Na3RhF6 [P21/c]
functional: r2SCAN+rVV10
net moment: 0.00 μB per atom

cesium platinum germanide (Cs₂Pt₂Ge) [Immm]
functional: DFT (PBE)
net moment: 0.00 μB per atom